{"compound": "InCoS2", "space_group": "R-3m, #166", "method": "DFT (r2SCAN)", "Debye temperature from elastic constants [K]": 311.1}